At the r2SCAN-L level, FePt6Au in P4/mmm (remark: doubtful: it includes the strain energy of another functional's geometry) shows a formation energy from the elements of -0.07 eV atom⁻¹.

At the GGA-PBEsol level, Cu2HgSbS4 in I-42m shows a formation energy from the elements of -0.19 eV atom⁻¹.

According to r²SCAN, In4NPSb2 in P3m1 has a formation energy from the elements of 0.02 eV atom⁻¹.

At the HSE level, Ge2Ga2Se5 in P-3m1 (remark: doubtful: it includes the strain energy of another functional's geometry) shows a formation energy from the elements of -0.34 eV atom⁻¹.

According to PET-OMat-S (machine-learned potential), Zn2Ir3 in R-3m has a formation energy from the elements of -0.10 eV atom⁻¹.

At the r²SCAN level, Sn4InPd in P4/mmm shows a formation energy from the elements of -0.08 eV atom⁻¹.

According to PET-OMat-S (machine-learned potential), Fe2Sc7Te2 in Imm2 has a formation energy from the elements of -0.50 eV atom⁻¹.

According to RPA@r2SCAN, NiPdTi2 in Pm (remark: doubtful: it includes the strain energy of another functional's geometry) has a formation energy from the elements of -0.42 eV atom⁻¹.

At the r²SCAN level, CuCo7Nb3Ti in R3m shows a formation energy from the elements of -0.02 eV atom⁻¹.

According to HSE, InSc4YN6 in P3m1 has a formation energy from the elements of -1.62 eV atom⁻¹.

According to PBEsol+D3, Ag2ZnSnS3Te in Cm (remark: doubtful: it includes the strain energy of another functional's geometry) has a formation energy from the elements of -0.29 eV atom⁻¹.

According to HSE, Ti2Nb6C4AsP3 in Cm (remark: doubtful: it includes the strain energy of another functional's geometry) has a formation energy from the elements of -0.99 eV atom⁻¹.